Calculated properties

Calculations on Rh$_{4}$Bi$_{4}$SeS$_{3}$ in R3, No. 146 with DFT (PBEsol) yield an effective mass of electrons of 0.42 m₀.